Computed values

crystal  symmetry  functional  remark  calculated band gap [eV]
LiZrTe<sub>2</sub> (lithium zirconium telluride)  P-3m1, #164  r2SCAN+rVV10  -  0.00
Pt<sub>6</sub>Sn<sub>2</sub>P (platinum tin phosphide)  I4/mmm, #139  r²SCAN  -  0.00
CaMg2Cl6  P-31m  HSE  -  6.76
nickel monophosphide  Cmc2<sub>1</sub>, #36  r²SCAN  -  0.00
phosphorus pentabromide  Pbcm, #57  HSE06+D3  -  2.94
MgPd<sub>2</sub>Tl<sub>2</sub>Pb intermetallic  R3m, #160  r²SCAN  -  0.00
Pb<sub>2</sub>HfO<sub>6</sub> (lead hafnium oxide)  Pbcn, #60  HSE06+D3  -  2.36
indium sulfide bromide  P2<sub>1</sub>/m, #11  HSE  -  2.66
NaAcTe<sub>2</sub> (sodium actinium telluride)  R-3m, #166  r2SCAN+rVV10  -  1.92
CdIBr  P-3m1  r2SCAN+rVV10  -  2.65
AuSbTe  C2/c, #15  HSE  -  0.43
potassium metathiosilicate  C2/m, #12  HSE  -  3.79
Th<sub>3</sub>O<sub>2</sub>N<sub>2</sub>F<sub>2</sub>  P-3m1, #164  HSE  -  3.71
strontium aluminum niobate  Fm-3m, #225  HSE  -  4.51
Er<sub>4</sub>Cu(C<sub>2</sub>O<sub>4</sub>)<sub>2</sub>(HPO<sub>3</sub>)<sub>4</sub>(OH)·7H<sub>2</sub>O  P1, #1  HSE  4f levels left out  3.79
Sr<sub>5</sub>Ge<sub>3</sub> (strontium germanide)  I4/mcm, #140  GGA-PBE  -  0.00